DFT results

r²SCAN predicts that the Sr₃In₄O₉ (02-27) surface [R32, no. 155] has a surface formation energy of 1.04 J m⁻².
r²SCAN gives the O3-NaRhO₂ (0001) surface [R-3m, no. 166] (remark: may be polar) a surface formation energy of 1.95 J m⁻².
r²SCAN predicts that the (1-11) surface of Ba17CdCr12S36 [P1] (remark: may be polar) has a surface formation energy of 0.64 J m⁻².
r2SCAN+rVV10 predicts that the TaNbS₄ (101) surface [Pm, no. 6] (remark: may be polar) has a surface formation energy of 0.80 J m⁻².
r²SCAN predicts that the Ho₅Tl₂Ga (411) surface [I4/mcm, no. 140] has a surface formation energy of 1.14 J m⁻².
r²SCAN gives the Zr₈O₂N₃ (11-1) surface [C2/m, no. 12] a surface formation energy of 1.53 J m⁻².
r²SCAN predicts that the Ca₃Cu₈Sn₄ (10-12) surface [P6₃mc, no. 186] has a surface formation energy of 1.09 J m⁻².
r²SCAN predicts that the Cu₄FeSe₄ (103) surface [I-42m, no. 121] has a surface formation energy of 0.45 J m⁻².
r²SCAN predicts that the (100) surface of La6PtAg5 [Cmmm] has a surface formation energy of 0.84 J m⁻².
r²SCAN predicts that the La₃CuSnS₇ (10-12) surface [P6₃, no. 173] has a surface formation energy of 0.65 J m⁻².
r²SCAN predicts that the Ag₁₆ScGa₇B₈S₃₂ (101) surface [I-4, no. 82] has a surface formation energy of 0.35 J m⁻².
r²SCAN gives the La₃Bi₅O₁₂ (110) surface [I-43m, no. 217] a surface formation energy of 0.71 J m⁻².
r²SCAN predicts that the AgZnGaS₃ (106) surface [I-42d, no. 122] has a surface formation energy of 0.53 J m⁻².
r²SCAN predicts that the (110) surface of Ca5In2Sb6 [Pbam] has a surface formation energy of 0.56 J m⁻².
r²SCAN gives the Mg₂CdWO₆ (110) surface [P2₁, no. 4] a surface formation energy of 1.18 J m⁻².
r²SCAN predicts that the Ca₄TiN₄ (1-12) surface [P-1, no. 2] has a surface formation energy of 1.21 J m⁻².